| Compound | Space group | Case | Method | Remark | Result |
|---|---|---|---|---|---|
| cubic TlMnLaMoO6 | F-43m, No. 216 | - | DFT-PBE | - | density 7.671 g/cm^3; mean nearest-neighbour (NN) spacing 2.138 Å; unit cell dimension a 7.995 Å; mean distance between the manganese site and the 6 closest atoms 2.042 Å |
| hexagonal Si3P4 | P6_3, No. 173 | - | r2SCAN+D3(BJ) | doubtful: it includes the strain energy of another functional's geometry | total-energy difference E − E_I-43d 41.13 meV/atom |
| orthorhombic VOTe | Cmmm, No. 65 | - | DFT-PBEsol | - | V/N 16.1 Å^3/atom |
| Ti6C5 | C2/m | - | DFT-PBEsol | - | theoretical E_gap 0.00 eV |
| orthorhombic aluminium tantalate | Cmmm, No. 65 | - | WC | - | softest optical mode frequency at q = 0 (negative if unstable) 102.5 cm^-1 |
| InSc4N5 | R-3m | - | DFT-PBE | - | theoretical E_gap 0.50 eV |
| orthorhombic Rb2PdTe2 | Immm, No. 71 | +3% (001) biaxial strain, out-of-plane dimension fixed | PET-OMat-S (machine-learned potential) | - | E_strain 11.85 meV/atom; average in-plane stress (tensile positive) 1.622 GPa |
| orthorhombic ordered Sn0.25Ge0.75O2 | Cmmm, No. 65 | uniaxially strained by -3% along [001] | r2SCAN+D3(BJ) | - | direction-averaged hole mass m_h (harmonic mean) 1.373 mₑ; E_strain 13.19 meV/atom; σ_uniaxial (tensile > 0) -14.20 GPa |